Calculated properties

compound, symmetry, case, theory, remark, surface energy [J/m²], measured
B1 LiCl(110), -, 14.3 Å slab, PBEsol, -, 0.37, -
thenardite (Na2SO4), Fddd, "(001) surface plane, 6.2 Å slab", WC, doubtful: it includes the strain energy of another functional's geometry, 0.37, -
Al2S3(10-11), R-3c, 7.5 Å slab, r2SCAN+D4, doubtful: it includes the strain energy of another functional's geometry, 0.37, -
AlSb(110), -, 15.4 Å slab, PET-MAD-S 1.6+D3(BJ) (machine-learned potential), -, 0.78, -
wurtzite InAs, P63mc, "(11-20) surface, 4.3 Å film", r²SCAN, -, 0.44, "InAs (F-43m): surface energy = 0.43 J/m² (single crystal, (110) face, indentation)"
B2 CoTi(110), -, 6.3 Å slab, CHGNet 0.3.0 (machine-learned potential), -, 1.31, -
MnAu2(110), I4/mmm, 7.1 Å slab, PBEsol, -, 1.21, -
Sn, Cmce, "(001) surface, 6.5 Å film", PBE, -, 0.27, Sn (I41/amd): mean surface energy = 0.68 J/m² (at the melting point)
Re3N, P-6m2, "(11-20) surface, 5.6 Å film", PET-OMAD-S (machine-learned potential), -, 3.62, -
LiYS2(11-20), R-3m, 3.9 Å slab, PET-OMat-S (machine-learned potential), -, 0.65, -
beta-Ga2O3, C2/m, "(001) surface, 17.1 Å film", SevenNet-l3i5 (machine-learned potential), -, 0.98, -
PbS(10-10), P6_3mc, 3.6 Å slab, PBE, -, 0.29, -